DFT results

Ni3MnS4 (space group P-43m)
functional: r2SCAN
Pugh ratio (K/G): 1.55
longitudinal acoustic velocity: 4.48 km s⁻¹

Ta9VO25 (space group I-4, #82), silicon replacing vanadium (Si_V)
functional: DD-RSH-CAM
remark: further charges may be stable
(+/0) CTL above the VBM: 1.44 eV
donor ionization energy (+/0): 3.84 eV

Pt2AuZn6 (space group Immm)
functional: r2SCAN
zz component of the Pt electric-field-gradient tensor in its principal axis system: 12.0 ×10²¹ V/m²
Pt quadrupolar asymmetry parameter η_Q: 0.27
zz component of the Au electric-field-gradient tensor in its principal axis system: 13.8 ×10²¹ V/m²
Au quadrupolar asymmetry parameter η_Q: 0.03
magnitude of C_Q(Au): 182 MHz
highest NQR transition frequency for Au: 91.0 MHz

Li4Cu3MnO8 (space group R-3m, #166)
functional: HSE06
computed VBM–CBM gap: 0.52 eV

TbS2 (space group P4/nmm, #129)
functional: r2SCAN
fraction of daylight transmitted by a 10-nm-thick film: 70 %

Bi2Te3 (space group Fmm2), holes
functional: r²SCAN + SOC
remark: The undoped crystal's own electrons and holes change the coefficient by 10 μV/K or more up to 10¹⁹ per cm³ at 300 K, up to 10²⁰ at 600 K and up to 10²⁰ at 900 K, and the second set's often at heavier doping and lower temperature too. Those values, of which some even have their sign reversed, hang on the gap, and on giving electrons and holes the same relaxation time. r2SCAN usually makes a gap too narrow. HSE06 gives these bands a gap of 0.17 eV
thermopower at 900 K for a doping level of 1e+19 cm⁻³: -14 μV/K

KNiCoF6 (space group C2, #5)
functional: r²SCAN+U
2p orbital population per F atom (occupied states): 5.7
mean energy of the filled fluorine 2p states measured from the valence band edge: -2.71 eV

TbBr (space group R-3m, #166)
functional: r²SCAN+rVV10
remark: 4f levels left out
energy above hull (E_hull): 14 meV per atom
net magnetic moment excluding 4f moments: 0.00 μB per formula unit

Ba2SrIr (space group Cmmm, #65)
functional: r²SCAN+rVV10
magnetic moment per atom: 0.00 μB/atom

single-layer GaTe contacted by Rh (110)
functional: r²SCAN+rVV10
remark: the sheet didn't stay whole
ΔE_vac on adding the sheet: -0.302 eV

Mn4AuGeN2 (space group P-6m2, #187)
functional: r²SCAN + SOC
magnetocrystalline anisotropy constant: 1.77 MJ/m³
E_MCA: 0.28 meV per magnetic atom

Cu3GeO4 (space group Pmn21, #31)
functional: HSE06
computed minimum vertical gap between the valence and conduction bands: 0.67 eV